DFT results

PBE predicts that In5P2As3 (R3m) has an E_f of -0.23 eV atom⁻¹.